Simulation summary

We ran DFT-PBEsol on ordered ScSi₀.₂₅Ge₀.₇₅ [Cm] and found that its mean atomic volume is 18.3 Å3/atom.

When a neutral Rh antisite on the Sb site (RhSb) in GaRhSb [F4̄3m] (24-atom cell, from the pure elements) is calculated with PET-OMAD-S (machine-learned potential), the E_f is 1.06 eV.

When a (100)-oriented surface of Ru₂Si [C2/m] (19.4 Å film) is calculated with DFT-PBEsol, the computed Eg is 0.00 eV.

We ran DFT (LDA) on a (112̄0)-oriented surface of Pb₂O₃ (lead sesquioxide) [R3̄] (8.6 Å film) and found that its E_vac − E_VBM is 6.35 eV.

We ran DFT (r2SCAN) on Si on the C site (SiC) (next to 6 Sc) in ScYCSe [P3̄m1] (1 in 8) and found that its N(E) within ~0.4 eV of EF is 0.088 states/eV per atom.

When a (100)-oriented surface of AgGaS₂ (silver thiogallate) [Pmn2₁] (7.8 Å film) is calculated with r2SCAN+rVV10, the electron affinity is 4.08 eV.

We ran DFT (LDA) on Sn₃PdSr [I4mm] and found that its N(E) within ~0.4 eV of EF is 0.330 states/eV per atom.

We ran DFT-PBEsol on Li on the Zn site (LiZn) in ZnIr₃W₂ [P4/mmm] (1 in 4) and found that its N(E) within ~0.4 eV of EF is 0.514 states/eV per atom.

When Bi₂Ca₃NaH [Immm] is calculated with r2SCAN+SOC, the ΔEf is -0.89 eV/atom.

We ran optB88-vdW on Y on the Nb site (YNb) in 1T-niobium diselenide [P3̄m1] (1 in 9) and found that its N(E) within ~0.4 eV of EF is 0.556 states/eV per atom.

We ran MGGAC on Ge on the Si site (GeSi) (next to 3 Co and 1 Ni) in NiCoHf₂Si₂ [R3m] (1 in 8) and found that its N(E) within ~0.4 eV of EF is 0.558 states/eV per atom, its spin polarisation near the Fermi level is -52.10 %, its cell spin magnetic moment is 3.848 μB and its maximum site-projected spin moment is 1.124 μB.

We ran DFT-PBEsol on Au on the Rh site (AuRh) (site 1 of 3) in CuRh₄Sr₂Sb₃ [C222] (1 in 12) and found that its N(E) within ~0.4 eV of EF is 0.641 states/eV per atom.

We ran DFT-PBEsol on Ni4GeSi [Pmn21] and found that its cell parameter a is 3.744 Å, its unit cell dimension b is 4.996 Å, its length of lattice vector c is 7.091 Å, its ρ_calc is 8.401 g/cm3, its mean nearest-neighbour distance is 2.326 Å and its minimum distance between any two atoms is 2.301 Å.

When a neutral vacancy on the Si sublattice (VSi) (site 4 of 11) in Ge₄Si₁₁C [Cm] (32-atom cell, from the pure elements) is calculated with DFT (r2SCAN) (remark: doubtful: it includes the strain energy of another functional's geometry), the E_f is 2.87 eV.

When AlVO₄ (aluminium vanadate) [C2/m] is calculated with DFT-PBEsol, the lowest Γ-point phonon frequency excluding acoustic modes (imaginary reported as negative) is 128.6 1/cm, the ε∞ (isotropic average) is 5.219 and the static refractive index n(0) averaged over directions is 2.285.

When a (110)-oriented surface of AuMg₂Sr [Cmcm] (8.2 Å film) is calculated with hybrid DFT (HSE06), the computed Eg is 0.00 eV.

We ran HISS on a (111)-oriented surface of vacancy-ordered double perovskite potassium hexachlorotitanate (16.9 Å film) and found that its computed Eg is 4.19 eV.

When AuAsTe [Pca2₁] is calculated with r2SCAN+D3(BJ), the ΔEf is -0.03 eV/atom.

We ran r2SCAN+SOC on Hf on the Sc site (HfSc) in ZrSc₄ [C2/m] (1 in 24) and found that its N(E) within ~0.4 eV of EF is 1.449 states/eV per atom.

We ran DFT-PBEsol on a neutral Ge interstitial in SnGe4O9 [C2] (28-atom cell, from the pure elements) and found that its E_f is 1.43 eV.

We ran r2SCAN+rVV10 on Hf2Pt2Se3Te5 [Cm] and found that its N(E) within ~0.4 eV of EF is 0.178 states/eV per atom.

When a (110)-oriented surface of Pb₄MgSe₅ [C2/m] (12.0 Å film) is calculated with hybrid DFT (HSE06), the computed minimum direct band gap is 1.824 eV.

We ran HSEsol on ordered CuNiZn₂Si₀.₅Ge₀.₅ [P2/m] and found that its mean atomic volume is 13.4 Å3/atom.

When AlRu₄Hf₃ [Pmmm] is calculated with DFT (r2SCAN), the computed Eg is 0.00 eV.

When InScSi₂O₇ [Imma] is calculated with rSCAN, the mean atomic volume is 9.3 Å3/atom.

We ran DFT-PBEsol on Sc₄O [Pm3̄m] and found that its N(E) within ~0.4 eV of EF is 1.365 states/eV per atom.

When AuRhMg₂ [Fm3̄m] is calculated with DFT (r2SCAN), the mean atomic volume is 15.8 Å3/atom.

When Al₃Sc₂Ge₂ [C2/m] is calculated with DFT (LDA), the N(E) within ~0.4 eV of EF is 0.300 states/eV per atom.

When Pb substituting for As in IrAs3 [Im-3] (1 in 24) is calculated with DFT (r2SCAN), the ΔE_sub is 1.86 eV.

We ran hybrid DFT (HSE06) on CdK₂Cs₂AsP [R3m] and found that its bulk elastic modulus is 14 GPa.

When ReTl₂Cl₂Br₄ [C2/m] is calculated with DFT (r2SCAN) (remark: not the ground state), the me* is 1.18 mₑ.

We ran MACE-MPA-0 (machine-learned potential) on a neutral Sc-on-Zn antisite in ScPtZn [Cmcm] (36-atom cell, from the pure elements) and found that its E_f is 0.07 eV.